Simulation summary

DFT (r2SCAN) gives V2MoRuCN (No. 5) a volume of 11.1 Å³/atom.
DFT (PBEsol) gives Rh3Co7(110) (No. 38) (7.8 Å thick film) a work function of 4.67 eV.
DFT (r2SCAN) predicts that CuPtF6(10-10) (No. 148) (5.8 Å thick film) has an ionization energy of 8.87 eV.
DFT (r2SCAN) gives a neutral Se vacancy (site 3 of 8) in SnGeSe2 (Cm) (48-atom cell, from the pure elements) (remark: doubtful: the cells may differ in a second way, such as a distortion that only some of them made, so their differences needn't come from the stated change) a defect formation energy of 2.45 eV.
HSEsol predicts that a Nb-on-Ta substitution (Nb_{Ta}) in ScTa2Fe9 (No. 12) (sublattice concentration 1/6) has a density of states within about 0.4 eV of the Fermi level of 0.399 states/eV per atom, a spin polarisation near the Fermi level of 5.96 %, a net spin moment of the cell of 57.52 μB and a largest spin moment on one atom of 2.800 μB.
WC gives CrCuAl(101) (No. 129) (8.3 Å thick film) a work function of 4.09 eV.
LAK predicts that Rb3TaS2Se2 (Fmm2) has an energy of formation of -1.45 eV/atom.
r2SCAN+rVV10 gives Cu8Al15NiO32 (R-3m) a density of states within about 0.4 eV of the Fermi level of 0.247 states/eV per atom, a spin polarisation near the Fermi level of -97.64 % and a largest spin moment on one atom of 0.684 μB.
PET-OMAD-S (machine-learned potential) predicts that La4RuCu3 (Pmm2) (remark: doubtful: it relaxed to a cell whose proportions differ from the given one's by over 8%) has a bulk modulus of 59 GPa.
DFT (LDA) gives Ag substituting for Au (site 2 of 2) in Sc5ZrAu4 (P4/mmm) (1 in 16) a density of states within about 0.4 eV of the Fermi level of 1.006 states/eV per atom.
PET-OMat-S (machine-learned potential) predicts that the neutral Ga vacancy (Vac_{Ga}) in V5Ga2Si (No. 69) (supercell size: 32 atoms, reference: pure elements) has a defect formation energy of 1.78 eV.
hybrid DFT (HSE06) gives a Co-on-Fe substitution (Co_{Fe}) in MnFe2Ga3 (No. 65) (sublattice concentration 1/12) a substitution energy of -0.20 eV.
PBEsol+D3(BJ) predicts that CaO2(100) (No. 33) (14.0 Å thick film) (remark: doubtful: it includes the strain energy of another functional's geometry) has a surface energy of 1.62 J/m2.
Experiment gives bulk CuSbS2 (phase not stated) a smallest direct gap of 1.69 eV (4 K, optical absorption). hybrid DFT (HSE06) predicts that CuSbS2(001) (No. 15) (5.3 Å thick film) (remark: doubtful) has a theoretical smallest direct gap of 0.883 eV.
DFT (PBEsol) gives an As-on-Ge substitution (As_{Ge}) (site 1 of 2) in SrMgRh2Ge2 (No. 99) (sublattice concentration 1/8) a density of states within about 0.4 eV of the Fermi level of 0.412 states/eV per atom.
hybrid DFT (HSE06) predicts that CdAlSbS (No. 160) has a theoretical band gap of 1.02 eV.
DFT (PBEsol) predicts that BaCrS3 (No. 194) has a lowest optical phonon at the zone centre (negative if imaginary) of -48.89 cm⁻¹.
DFT (PBEsol) predicts that Co2Pt3NiCuAu (P-1) has a volume of 13.3 Å³/atom.
DFT (PBEsol) gives a (110) film of Hf2Au3Cu (approx. thickness 7 Å, Ag instead of the outermost Au) a mean distance to the nearest neighbour of 2.772 Å, a height between the outermost atoms of 5.132 Å and a distance from a replaced site to the nearest atom of the rest of the film of 2.763 Å.
DFT (PBEsol) predicts that the (001) surface of Ti2Mo (I4/mmm) (14.1 Å film) has a surface energy of 1.62 J/m2.
HISS gives the (11-20) surface of Cd4ZnS5 (R3m) (6.1 Å film) an electron affinity of 3.58 eV.
DFT (r2SCAN) gives the neutral O vacancy (V_{O}) (site 2 of 3) in RhAgP2O8 (No. 12) (supercell size: 36 atoms) a density of states within about 0.4 eV of the Fermi level of 0.403 states/eV per atom, a spin polarisation near the Fermi level of -20.04 %, a net spin moment of the cell of 1.931 μB and a largest spin moment on one atom of 0.431 μB.
vdW-DF-cx predicts that a (010) film of SrNiF4 (thickness: approx. 7 Å, indexing: ordered cell, substitution: Cl for outermost F) has an electron affinity of 5.80 eV.
DFT (r2SCAN) gives the neutral Te vacancy (V_{Te}) in KTlTeSe4 (No. 8) (supercell size: 28 atoms) a mean outward shift of the defect site's first shell of neighbours of 0.183 Å and a largest shift of a host atom of 1.921 Å.